DFT results

formula  space group  functional  minimum over directions of the r2SCAN phonon-limited resistivity ρ at 300 K [μΩ·cm]  resistivity anisotropy ρ_max/ρ_min (r2SCAN)  Ziman resistivity ρe-ph at T = 77 K (r²SCAN) [μΩ·cm]  temperature coefficient of the phonon-limited resistivity at 300 K in r2SCAN [% per K]  electron transport lifetime τtr at 300 K (Drude model, r2SCAN) [fs]  r2SCAN plasma frequency [eV]
ZrRh2Cu  #123  DFT-r2SCAN  16.95  1.47  2.99  0.359  13.2  4.41
Os2B3  #194  DFT-r2SCAN  7.85  2.50  1.12  0.417  20.6  4.92